Simulation summary

| Crystal | Case | Theory | Remark | Result |
|---|---|---|---|---|
| pair of neutral Al and Te atoms in vacuum | lowest electronic state found, relative to the separate atoms | scalar-relativistic CCSD(T) | not checked against measurements | V(r = 0.2 Å) 11795.7 eV; V(r = 0.25 Å) 7281.4 eV; V(r = 0.3 Å) 4855.1 eV; V(r = 0.35 Å) 3378.6 eV; V(r = 0.4 Å) 2385.8 eV; V(r = 0.45 Å) 1725.9 eV |
| an isolated pair of neutral Zn and Lu atoms | lowest electronic state found, relative to the separate atoms | scalar-relativistic Hartree-Fock | not checked against measurements | V(r = 0.35 Å) 7563.9 eV; V(r = 0.4 Å) 5076.9 eV; V(r = 0.45 Å) 3534.9 eV; V(r = 0.5 Å) 2531.1 eV; V(r = 0.6 Å) 1358.3 eV; V(r = 0.7 Å) 739.1 eV |
| pair of neutral Ne and Ag atoms in vacuum | lowest electronic state found, relative to the separate atoms | scalar-relativistic PBE0 | not checked against measurements | V(r = 1.8 Å) 2.484 eV; V(r = 2 Å) 1.164 eV; V(r = 2.2 Å) 0.573 eV; V(r = 2.4 Å) 0.292 eV; V(r = 2.6 Å) 0.151 eV; V(r = 2.8 Å) 0.078 eV |
| an isolated pair of neutral H and F atoms | lowest electronic state found, relative to the separate atoms | scalar-relativistic CCSD(T) | not checked against measurements | V(r = 0.6 Å) 1.587 eV; V(r = 0.7 Å) -3.422 eV; V(r = 0.8 Å) -5.453 eV |
| pair of neutral Li and Mn atoms in vacuum | lowest electronic state found, relative to the separate atoms | scalar-relativistic PBE0 | not checked against measurements | V(r = 0.07 Å) 9427.4 eV; V(r = 0.1 Å) 5561.3 eV; V(r = 0.125 Å) 3912.7 eV; V(r = 0.15 Å) 2891.9 eV; V(r = 0.2 Å) 1714.1 eV; V(r = 0.25 Å) 1076.4 eV |
| pair of neutral Cr and Lu atoms in vacuum | lowest electronic state found, relative to the separate atoms | scalar-relativistic CCSD(T) | not checked against measurements | V(r = 0.35 Å) 6281.7 eV; V(r = 0.4 Å) 4255.3 eV; V(r = 0.45 Å) 2944.1 eV; V(r = 0.5 Å) 2091.0 eV; V(r = 0.6 Å) 1124.4 eV; V(r = 0.7 Å) 628.4 eV |
| pair of neutral Sr and La atoms in vacuum | lowest electronic state found, relative to the separate atoms | scalar-relativistic r²SCAN | not checked against measurements | V(r = 0.8 Å) 615.6 eV; V(r = 0.9 Å) 396.1 eV; V(r = 1 Å) 265.5 eV |
| an isolated pair of neutral He and Cu atoms | lowest electronic state found, relative to the separate atoms | scalar-relativistic r²SCAN | not checked against measurements | V(r = 0.25 Å) 774.2 eV; V(r = 0.3 Å) 497.8 eV; V(r = 0.35 Å) 333.4 eV; V(r = 0.4 Å) 231.6 eV; V(r = 0.45 Å) 166.3 eV; V(r = 0.5 Å) 122.6 eV |